DFT results

We ran r2SCAN on La3Pd12Sn (space group P4/mmm) and found that its ⟨V$_{Bader}$⟩(La) is 18.1 Å³, its ⟨V$_{Bader}$⟩(Pd) is 18.1 Å³ and its ⟨V$_{Bader}$⟩(Sn) is 15.8 Å³. When chalcopyrite BeSnAs$_{2}$ is calculated with r2SCAN, the ⟨V$_{Bader}$⟩(Be) is 2.7 Å³, the ⟨V$_{Bader}$⟩(Sn) is 23.9 Å³ and the ⟨V$_{Bader}$⟩(As) is 31.2 Å³. We ran r2SCAN on rhombohedral ordered ScMg$_{0.25}$Zn$_{0.75}$ (space group R$\bar{3}$m) and found that its ⟨V$_{Bader}$⟩(Sc) is 13.3 Å³, its ⟨V$_{Bader}$⟩(Mg) is 10.2 Å³ and its ⟨V$_{Bader}$⟩(Zn) is 30.8 Å³. We ran r2SCAN on Gd4Ni6Al23 (space group C2/m) and found that its ⟨V$_{Bader}$⟩(Gd) is 17.9 Å³, its ⟨V$_{Bader}$⟩(Ni) is 28.1 Å³ and its ⟨V$_{Bader}$⟩(Al) is 12.9 Å³. We ran r2SCAN on cubic In1 Rh1 Ti1 Zn1 (space group F$\bar{4}$3m) and found that its ⟨V$_{Bader}$⟩(Ti) is 10.7 Å³, its ⟨V$_{Bader}$⟩(Rh) is 21.0 Å³, its ⟨V$_{Bader}$⟩(Zn) is 14.4 Å³ and its ⟨V$_{Bader}$⟩(In) is 17.0 Å³. We ran r2SCAN on monoclinic Ca3 O14 Sb3 Y2 (space group C2/m) and found that its ⟨V$_{Bader}$⟩(Ca) is 11.7 Å³, its ⟨V$_{Bader}$⟩(Y) is 12.8 Å³, its ⟨V$_{Bader}$⟩(Sb) is 8.8 Å³ and its ⟨V$_{Bader}$⟩(O) is 14.3 Å³. We ran r2SCAN on monoclinic B1 Cl1 Dy4 O7 (space group P2$_{1}$/c) and found that its ⟨V$_{Bader}$⟩(Dy) is 13.7 Å³, its ⟨V$_{Bader}$⟩(B) is 1.5 Å³, its ⟨V$_{Bader}$⟩(O) is 14.0 Å³ and its ⟨V$_{Bader}$⟩(Cl) is 27.0 Å³. We ran r2SCAN on rhombohedral Ca3 O6 Te1 (space group R$\bar{3}$) and found that its ⟨V$_{Bader}$⟩(Ca) is 12.1 Å³, its ⟨V$_{Bader}$⟩(Te) is 8.3 Å³ and its ⟨V$_{Bader}$⟩(O) is 14.7 Å³.